DFT results

DFT-LDA gives the (11-20) surface of LaY [P-6m2] (5.3 Å film) a work function of 3.08 eV.
GGA-PBEsol gives the (010) surface of CdZn2O3 [Imm2] (5.0 Å film) a calculated smallest direct gap of 1.248 eV.